Computed values

Compound & Space group & System & Method & Remark & Result \\
\hline
MoNbTiS$_{6}$ & - & two-dimensional (2D) nanosheet & GFN1-xTB (tight binding) & doubtful: the cell and its end members may not have kept one structure & mixing energy relative to isostructural Ti$_{2}$MoS$_{6}$ and Nb$_{2}$MoS$_{6}$ sheets -2.329 meV per atom \\
Rh$_{12}$Zr$_{3}$Sc & P4/mmm, tetragonal & neutral rhodium monovacancy (VRh) (site 3 of 5), 32-atom host supercell, chemical potentials taken from the elemental phases & DFT-r2SCAN & - & ΔE$_{f}$ 2.21 eV \\
LaAu2 & - & (110) film, about 8 Å thick, with Ag for the outermost Au & DFT-PBEsol & - & DOS near E$_{F}$ (about ±0.2 eV) 0.806 states/eV per atom \\
CoFe$_{6}$ (110) surface & I4/mmm, tetragonal & film thickness 9.9 Å & DFT-r2SCAN & - & total magnetic moment per atom 2.61 μB per atom \\
ZrSn3S6Te2 & Cm & P substituting for S (site 2 of 4), 1 in 12 & DFT-PBEsol & - & substitutional energy 1.45 eV \\
AgAlO2 & P63/mmc & Au substituting for Ag, 1 in 8 & DFT-r2SCAN & - & substitutional energy 0.18 eV \\
Ge$_{3}$BiGaTe$_{6}$ & Cm, monoclinic & neutral tellurium monovacancy (VTe) (site 5 of 6), 33-atom supercell & HSEsol & - & DOS near E$_{F}$ (about ±0.4 eV) 0.279 states/eV per atom \\
La$_{4}$Sb$_{3}$Bi & I4/mmm, tetragonal & - & MACE-MPA-0 (machine-learned potential) & - & incompressibility 49 GPa \\
Al4Zr2C5 & C2/m & Sc substituting for Zr, 1 in 6 & DFT-r2SCAN & - & substitutional energy 0.64 eV \\
W$_{5}$Si$_{3}$ & C2/c, monoclinic & - & DFT-HSE06 & - & DOS near E$_{F}$ (about ±0.4 eV) 0.468 states/eV per atom \\
Sn$_{3}$Ge$_{2}$Si (100) surface & I$\bar{4}$m2, tetragonal & 8.6 Å slab, dangling bonds saturated with H & DFT-HSE06 & doubtful: it includes the strain energy of another functional's geometry & surface energy γ relative to the bulk crystal and gas-phase H$_{2}$ 0.347 J/m2 \\
CrI$_{3}$ & P$\bar{3}$1m, trigonal & neutral iodine monovacancy (VI), Cr-rich limit, 24-atom supercell & optB88-vdW & doubtful: it includes the strain energy of another functional's geometry & ΔE$_{f}$ 1.10 eV \\
BaAlGa3O7 & P63 & - & DFT-HSE06 & - & incompressibility 152 GPa \\
Ag₄B₄TeSSe₆ & P1 & - & PET-OMAD-S (machine-learned potential) & - & ΔH$_{f}$ -0.06 eV per atom \\
hexagonal Y$_{2}$O$_{3}$ (10$\bar{1}$1) surface & P$\bar{3}$m1, trigonal & film thickness 5.5 Å & DFT-r2SCAN & - & ionization potential (IP) 2.97 eV \\
Ru$_{2}$Ca$_{2}$O$_{7}$ & I4$_{1}$/amd, tetragonal & - & TM & - & DOS near E$_{F}$ (about ±0.4 eV) 0.678 states/eV per atom \\
NiCoTi$_{2}$Si$_{2}$ (010) surface & Pmc2$_{1}$, orthorhombic & film thickness 20.7 Å & DFT-r2SCAN & - & vacuum work function 3.68 eV \\
AlYCO (11$\bar{2}$0) surface & P6$_{3}$mc, hexagonal & film thickness 6.9 Å & DFT-HSE06 & - & average nearest-neighbor distance 1.928 Å; slab thickness between the outermost nuclei 5.134 Å; minimum distance between any two atoms 1.727 Å \\
2H-VSe$_{2}$ & - & - & HSE06+D3(BJ) & - & total magnetic moment per atom 0.33 μB per atom \\
LaYO3 & P-6m2 & Zr substituting for La, 1 in 6 & WC & doubtful: it includes the strain energy of another functional's geometry & substitutional energy 0.19 eV \\
Pt$_{8}$Co & I4/mmm, tetragonal & - & PET-OMat-S (machine-learned potential) & - & incompressibility 226 GPa \\
Sc4Pt2AgZn & R-3m & - & DFT-HSE06 & doubtful: it includes the strain energy of another functional's geometry & ΔH$_{f}$ -0.90 eV per atom \\
Rb2NbCl6 & Fm-3m & I substituting for Cl, 1 in 24 & DFT-PBEsol & - & DOS near E$_{F}$ (about ±0.4 eV) 0.772 states/eV per atom \\
AuPt$_{9}$Rh$_{2}$ & P4/mmm, tetragonal & - & DFT (LDA) & - & DOS near E$_{F}$ (about ±0.4 eV) 1.539 states/eV per atom \\